Computed values

Calculations on the (010) surface of SnGeO4 in Cmmm (9.8 Å film) with DFT-PBEsol yield an ionization potential of 7.20 eV.

Calculations on a nanosheet of HfPtSSe₃ in #6 (1-layer-thick film) with DFT-HSE06 (remark: doubtful) yield an ionization potential of 5.79 eV.

Calculations on the (100) surface of Ga2PAs in Pmn21 (7.9 Å film) with revPBE+D3(BJ) yield an ionization potential of 5.28 eV.

With DFT (LDA), we obtain for a nanosheet of HfSSe in #156 (N = 5 layers) (remark: doubtful) an ionization potential of 5.89 eV.

Calculations on the (010) surface of MgCd2S3 in Imm2 (12.2 Å film) with DFT-r2SCAN yield an ionization potential of 6.54 eV.

Calculations on Al₂O₃(112̄0) surface in #160 (7.5 Å thick layer) with DFT (LDA) yield an ionization potential of 7.03 eV.

Calculations on the (001) surface of rock-salt AgCl in Fm-3m (10.9 Å film) with DFT-PBEsol yield an ionization potential of 5.45 eV. Experimentally, AgCl (Fm-3m) has an ionisation energy of 7.55 eV (UPS).

Calculations on C(101̄1) surface in #148 (H-passivated thin film, t = 3.9 Å) with DFT-PBE yield an ionization potential of 4.71 eV.

Calculations on a nanosheet of BiSbSe₃ in #8 (1-layer-thick film) with PBE+D3(BJ) (remark: doubtful) yield an ionization potential of 5.80 eV.

Calculations on ordered In₀.₅Ga₀.₅Sb(112̄0) surface in #156 (4.5 Å thick layer) with DFT-PBEsol yield an ionization potential of 5.07 eV.

With DFT-PBEsol, we obtain for SiCO₄(110) surface in #20 (4.4 Å thick layer) an ionization potential of 8.55 eV.

Calculations on the (100) surface of In2AlSb2As in Imm2 (6.6 Å film) with r2SCAN+D3(BJ) yield an ionization potential of 4.92 eV.

With DFT (LDA), we obtain for In₂GaP₃(100) surface in #44 (8.0 Å thick layer) an ionization potential of 5.40 eV.

With HSE06+D3(BJ), we obtain for a neutral carbon vacancy in a sheet of GeC (32-atom host supercell) (remark: doubtful) an ionization potential of 4.72 eV.

With DFT-r2SCAN, we obtain for ordered Ga₀.₇₅In₀.₂₅N(010) surface in #8 (8.3 Å thick layer) an ionization potential of 5.77 eV.

Calculations on a nanosheet of PbBr₂ in #62 (1-layer-thick film) with r2SCAN+rVV10 yield an ionization potential of 7.26 eV.